Calculated properties

r2SCAN meta-GGA gives Cu4AgSn (F-43m) an imaginary part of the interband dielectric function at 0.5 eV of 125, an imaginary part of the interband dielectric function at 0.75 eV of 44, an imaginary part of the interband dielectric function at 1 eV of 21, an imaginary part of the interband dielectric function at 1.25 eV of 12, an imaginary part of the interband dielectric function at 1.5 eV of 15 and an imaginary part of the interband dielectric function at 2 eV of 19.
r2SCAN meta-GGA predicts that Ba2MgPd2 (C2/m) has a 5p orbital population per Ba atom (occupied states) of 6.0, a barycentre of the filled part of the Ba 5p band referenced to the Fermi energy of -14.02 eV, a 4d orbital population per Pd atom (occupied states) of 9.7 and a barycentre of the filled part of the Pd 4d band referenced to the Fermi energy of -2.75 eV.
r²SCAN+U gives Cu2NiF8 (P21/c) a 3d orbital population per Cu atom (occupied states) of 8.9, a VBM-referenced center of mass of the occupied Cu 3d partial DOS of -3.62 eV, a 3d orbital population per Ni atom (occupied states) of 8.1, a VBM-referenced center of mass of the occupied Ni 3d partial DOS of -1.61 eV, a 2p orbital population per F atom (occupied states) of 5.6 and a VBM-referenced center of mass of the occupied F 2p partial DOS of -2.51 eV.
r2SCAN meta-GGA predicts that recoil-free γ-ray resonance absorption by antimony-121 in Li2ScSbO (P4/mmm) has an antimony isomer shift referenced to InSb of 1.77 mm/s, a Sb quadrupole coupling constant of 3.44 mm/s, a main component Vzz of the EFG tensor at Sb of -7.84 ×10²¹ V/m² and an electric field gradient asymmetry η at the antimony nucleus of 0.00.
r2SCAN meta-GGA predicts that Y3Ni3Ge (C2/m) has a main component Vzz of the EFG tensor at Ge of 7.02 ×10²¹ V/m², an electric field gradient asymmetry η at the germanium nucleus of 0.45, an absolute value of eQV_zz/h at the germanium nucleus of 33.3 MHz and a highest ν_NQR(Ge) of 5.45 MHz.
r2SCAN meta-GGA predicts that LaYAu2 (P4/mmm) has a La 5d partial density of states at the Fermi level per eV per La atom of 0.77, a La 4f partial density of states at the Fermi level per eV per La atom of 0.11, an Y 4d partial density of states at the Fermi level per eV per Y atom of 0.68 and an Au 5d partial density of states at the Fermi level per eV per Au atom of 0.079.
r2SCAN meta-GGA gives Sc6CoCu (I4/mmm) a formation energy per atom of -0.09 eV atom⁻¹.
r²SCAN+rVV10 predicts that CsThTe2Br (P21/m) has a 5p orbital population per Cs atom (occupied states) of 6.0, a VBM-referenced center of mass of the occupied Cs 5p partial DOS of -7.99 eV, a 6d orbital population per Th atom (occupied states) of 2.3, a 5f orbital population per Th atom (occupied states) of 0.6, a VBM-referenced center of mass of the occupied Th 5f partial DOS of -0.93 eV and a 5s orbital population per Te atom (occupied states) of 1.7.
r2SCAN meta-GGA gives Li2CrPoO6 (R3) a ⟨q_Bader⟩(Li) of 0.91 e, a ⟨q_Bader⟩(Cr) of 2.24 e, a ⟨q_Bader⟩(Po) of 2.37 e and a ⟨q_Bader⟩(O) of -1.07 e.
r2SCAN meta-GGA gives ZrTi4Cu (P4/mmm) an unscreened intraband plasma energy of 3.34 eV, a minimum unscreened plasma energy over polarizations of 3.17 eV, a lowest plasmon frequency of 16.39 eV, a localized surface plasmon resonance quality factor −ε1/ε2 at 633 nm of 0.26, an αs (opaque sample) of 37 % and a light transmittance τv of a 10 nm layer of 22 %.
r2SCAN meta-GGA predicts that Cu2Au8Zn (C2/m) has a 3d orbital population per Cu atom (occupied states) of 9.8, a barycentre of the filled part of the Cu 3d band referenced to the Fermi energy of -2.39 eV, a 5d orbital population per Au atom (occupied states) of 9.8, a barycentre of the filled part of the Au 5d band referenced to the Fermi energy of -4.57 eV, a 3d orbital population per Zn atom (occupied states) of 10 and a barycentre of the filled part of the Zn 3d band referenced to the Fermi energy of -7.75 eV.
r²SCAN+rVV10 predicts that Hg2GeSe (Pmn21) has an imaginary part of the interband dielectric function at 3 eV of 15 and an imaginary part of the interband dielectric function at 5 eV of 6.2.
r2SCAN meta-GGA predicts that MgCd2S3 (Cmc21) has a ∂Eg/∂p of 55.2 meV/GPa, a theoretical volumetric deformation potential of the energy gap of -3.32 eV, a theoretical volume deformation potential of the minimum direct band gap of -3.32 eV and a B of 60.1 GPa.
r2SCAN meta-GGA predicts that Ta6AlSn (Pm-3) has a ⟨q_Bader⟩(Ta) of 0.13 e, a ⟨q_Bader⟩(Al) of 0.22 e and a ⟨q_Bader⟩(Sn) of -0.99 e.
r²SCAN shifted to the HSE06 gap gives Rb2LiGa3F12 (R-3m) a real part of the refractive index at 589 nm with the electric field perpendicular to c of 1.42 and a RI at 589 nm (along c) of 1.43.
r2SCAN meta-GGA predicts that MoRh2Pt (Amm2) has an imaginary part of the interband dielectric function at 3 eV of 32 and an imaginary part of the interband dielectric function at 5 eV of 8.2.
r2SCAN meta-GGA predicts that CaCuBN (P4/nmm) has an unscreened intraband plasma energy of 4.20 eV, a minimum unscreened plasma energy over polarizations of 2.08 eV, a lowest plasmon frequency of 12.92 eV, a localized surface plasmon resonance quality factor −ε1/ε2 at 633 nm of 0.33, an αs (opaque sample) of 46 % and a light transmittance τv of a 10 nm layer of 73 %.
HSE06 hybrid DFT predicts that junitoite (CaZn2Si2O7·H2O) has a theoretical smallest direct band-gap energy Eg,dir of 5.54 eV and a theoretical band gap in the presence of spin-orbit coupling of 5.53 eV.
r2SCAN meta-GGA gives BaAuGe (P213) an average volume per atom of 27.9 Å³ per atom.
r2SCAN meta-GGA gives Ba6Sr10Ca (P-31m) an absolute value of eQV_zz/h at the calcium nucleus of 1.01 MHz and a highest ν_NQR(Ca) of 0.216 MHz.
r2SCAN meta-GGA predicts that Na3BS3 (C2/c) has a mean Bader basin volume V_Bader of Na of 9.6 Å^3, a mean Bader basin volume V_Bader of B of 4.5 Å^3 and a mean Bader basin volume V_Bader of S of 36.7 Å^3.
r2SCAN meta-GGA gives TiPtSi (F-43m) an elastic stiffness C11 of 251 GPa, an elastic stiffness C12 of 144 GPa and an elastic stiffness C44 of 100 GPa.
r2SCAN meta-GGA gives NbWIr6 (P-6m2) a ρλ along the worst axis of 14.5 ×10⁻¹⁶ Ω m².
r²SCAN+rVV10 predicts that NpCl5 (I4/m) has a shortest Np–Cl distance of 2.46 Å.